DFT-PBEsol predicts that the rhombohedral ScInN2 (10-10) surface in #166 (5.6 Å thick layer) has a surface energy per unit area of 2.6 J/m2.

Experimentally, SiO2 (quartz, P3121) has a mean surface energy of 0.78 J/m² (powder). PBEsol+D3 gives the α-quartz silicon(IV) oxide (0001) surface in #154 (7.3 Å thick layer) (remark: doubtful: it includes the strain energy of another functional's geometry) a surface energy per unit area of 2.4 J/m2.

SevenNet-0 (machine-learned potential) gives the monoclinic MgZn4O5 (100) surface in #12 (17.4 Å thick layer) a surface energy per unit area of 1.6 J/m2.

SevenNet-0 (machine-learned potential) gives the CdI2-type palladium ditelluride (10-10) surface (14.2 Å thick layer) a surface energy per unit area of 0.2 J/m2.

DFT (LDA) predicts that the (110) surface of TiNbSi4 in F222 (8.4 Å film) (remark: doubtful: it includes the strain energy of another functional's geometry) has a surface energy per unit area of 2.7 J/m2.

PET-OMat-S+D3(BJ) (machine-learned potential) predicts that the cuprite red copper oxide (111) surface (7.5 Å thick layer) has a surface energy per unit area of 1.2 J/m2.

DFT-PBE gives the monoclinic Cd2ZnS3 (100) surface in #5 (12.0 Å thick layer) (remark: doubtful: it includes the strain energy of another functional's geometry) a surface energy per unit area of 0.4 J/m2.

r²SCAN+D3(BJ) predicts that the (11-20) surface of ScGa3C3 in P-6m2 (3.4 Å film) (remark: doubtful: it includes the strain energy of another functional's geometry) has a surface energy per unit area of 0.7 J/m2.

PET-MAD-S 1.6 (machine-learned potential) gives the monoclinic SnSiO4 (010) surface in #14 (9.1 Å thick layer) a surface energy per unit area of 1.2 J/m2.

DFT-PBEsol gives the rhombohedral Fe2Ni3 (10-11) surface in #166 (8.5 Å thick layer) a surface energy per unit area of 2.8 J/m2.

DFT-r2SCAN predicts that the (110) surface of CaC2-I in I4/mmm (10.8 Å film) has a surface energy per unit area of 0.5 J/m2.

SCAN predicts that the (100) surface of Ga2AlAsSb2 in Imm2 (8.6 Å film) (remark: doubtful: it includes the strain energy of another functional's geometry) has a surface energy per unit area of 0.6 J/m2.